DFT results

crystal; case; functional; remark; result
ferroelectric orthorhombic (Pca2_1) Hf0.5Zr0.5O2(001) sandwiched between CoAl(110) electrodes under short-circuit conditions; 8 cation planes thick, ordered alloy, CsCl-type CoAl strained to fit the film, abrupt single-domain model, polarization counted from cubic fluorite, polarized from bottom to top, with one O vacancy in the outermost layer at the bottom interface, one per 79 Å², neutral cell; spin-polarized r²SCAN+rVV10 on geometries relaxed without spin; "not checked against measurements; the electrode is strained by up to 6.9%"; vacancy formation energy E_f (O2 reference at 0 K, no correction) 4.13 eV
short-circuited Ir/o-Hf0.5Zr0.5O2/Ir heterostructure (polar Pca2_1 phase, all layers (111)-oriented); 6 cation planes thick, ordered alloy, fcc Ir strained to fit the film, abrupt single-domain model, polarization counted from cubic fluorite, polarized from bottom to top, with one O vacancy in the outermost layer at the top interface, one per 45 Å², neutral cell; PBEsol with a finer k-mesh on r²SCAN+rVV10 geometries; not checked against measurements; vacancy formation energy E_f (O2 reference at 0 K, no correction) 3.13 eV
short-circuited Pt/o-Hf0.5Zr0.5O2/Pt heterostructure (polar Pca2_1 phase, all layers (111)-oriented); 6 cation planes thick, ordered alloy, fcc Pt strained to fit the film, abrupt single-domain model, polarization counted from cubic fluorite, polarized from bottom to top, with one O vacancy just under cation plane 6 from the bottom (by its place in the cubic fluorite), on a site that is fourfold in the bulk, one per 45 Å², neutral cell; PBEsol with a finer k-mesh on r²SCAN+rVV10 geometries; "not checked against measurements; an electrode reconstructed; includes a slide or shear of the stack; includes the electrode's rearranging"; vacancy formation energy E_f (O2 reference at 0 K, no correction) 4.67 eV
(111)-oriented polar orthorhombic Hf0.5Zr0.5O2 (space group Pca2_1) between short-circuited (0001)-oriented ruthenium electrodes; 6 cation planes thick, ordered alloy, hcp Ru strained to fit the film, abrupt single-domain model, polarization counted from cubic fluorite, polarized from bottom to top, with one O vacancy just under cation plane 6 from the bottom (by its place in the cubic fluorite), on a site that is fourfold in the bulk, one per 45 Å², neutral cell; LDA on r²SCAN+rVV10 geometries; "not checked against measurements; the vacancy moved to another sort of site, and these values are for that one"; vacancy formation energy E_f (O2 reference at 0 K, no correction) 4.24 eV
wurtzite-type AlN(0001) layer contacted on both sides by grounded RuAl(110) electrodes; 8 cation planes thick, CsCl-type RuAl strained to fit the film, abrupt single-domain model, polarized from bottom to top, with one N vacancy in the outermost layer at the top interface, one per 83 Å², neutral cell; r²SCAN+rVV10; "not checked against measurements; the electrode is strained by up to 6.2%; an electrode reconstructed"; "vacancy formation energy E_f (N2 reference at 0 K, no correction) 3.11 eV; ΔN_e (Bader, defect to bottom electrode's own atoms) 0.11; defect-induced Bader electron gain of the top electrode's own atoms 1.06"
shorted MIM capacitor with a wurtzite Al0.67Sc0.33N(0001) dielectric and Al(111) electrodes; 8 cation planes thick, ordered alloy with zigzag chains of the rarer cation, fcc Al strained to fit the film, abrupt single-domain model, polarized from bottom to top, with one N vacancy in the layer of cation plane 2 from the bottom, one per 55 Å², neutral cell; LDA on r²SCAN+rVV10 geometries; "not checked against measurements; an electrode reconstructed"; vacancy formation energy E_f (N2 reference at 0 K, no correction) 4.49 eV